First-principles data

With rev-vdW-DF2, we obtain for PbSnSe2 [P-1] a computed band gap of 0.51 eV.